First-principles data

Compound & Space group & Functional & Mean nearest-neighbour (NN) distance of osmium for a coordination number of 8 [Å] \\
\hline
Li$_3$Nb$_3$FeOs$_2$Sn$_3$ & Imm2 & HSE & 2.724 \\